Computed values

| Compound | Space group | Theory | Remark | ΔEf [eV per atom] |
|---|---|---|---|---|
| BiLa2PbZr2 | #74 | r2SCAN | - | -0.6 |
| MoN3Y | #26 | r2SCAN | - | -1.1 |
| AgIrMg4Sn2 | #187 | HSE06 | doubtful: it includes the strain energy of another functional's geometry | -0.3 |
| CuRu3Ti4 | #47 | HSE06 | doubtful: it includes the strain energy of another functional's geometry | -0.7 |